Ag4Co3IrTe8 in R-3m (-3% biaxial strain in the (0001) plane) was studied in GGA-PBEsol, where its V/N equals 23.6 Å3/atom.
Within GGA-PBEsol, Sr3Au2Zn2As4 in P-3m1 is found to have a V/N of 23.5 Å3/atom.
IrAg7 in Fm-3m (at 6 GPa) was studied in r²SCAN, where its unit-cell parameter a equals 8.014 Å, its density equals 12.23 g cm⁻³, its average nearest-neighbor distance ⟨d_NN⟩ equals 2.833 Å, its minimum first-shell coordination distance d_min of Ir equals 2.833 Å, its maximum first-shell bond length around iridium equals 2.833 Å and its (V − V_0)/V_0 equals -4.113 %.
Within AM05, cubic tin monotelluride is found to have a calculated energy band gap of 0.00 eV. Measurements on SnTe (Fm-3m) find a band gap of 0.18 eV (NaCl type, 300 K).
Mg₄Sn₃Se₅Te₂ in R3m was studied in MS-PBEl (remark: doubtful: it includes the strain energy of another functional's geometry), where its formation energy equals -0.75 eV per atom.
C₂H₆S₂ in P2₁2₁2₁ was studied in rVV10, where its calculated smallest direct gap equals 3.992 eV.
CaHfNb₂O₈ in I4̄m2 was studied in MACE-MPA-0 (machine-learned potential), where its lowest optical-branch frequency at the BZ center (negative for an imaginary mode) equals 44.03 cm-1.
Within PBEsol+D3, vacancy-ordered double perovskite Rb₂SeBr₆ (remark: doubtful) is found to have a harmonic average of the effective mass of holes over crystal directions of 1.198 mₑ.
Within MACE-MPA-0 (machine-learned potential), Cu₂InAlO₄ in P2/m (remark: without LO-TO splitting) is found to have a maximum zone-center phonon frequency (no LO-TO splitting) of 655 cm-1.
Within MACE-MPA-0+D3(BJ) (machine-learned potential), Cs₃ReO₄ in Imm2 is found to have a V/N of 24.8 Å3/atom.
Within r²SCAN, rock-salt mercuric telluride in Fm3̄m (pressure: 4 GPa) is found to have a N(E) within ~0.2 eV of E_F of 0.530 states/eV per atom and an average electron speed at the Fermi level of 8.546 10⁵ m/s.
Within r2SCAN+D3(BJ), C₂H₄N₂S₂ in P2₁/c (remark: doubtful) is found to have a harmonic average of the effective mass of holes over crystal directions of 2.696 mₑ.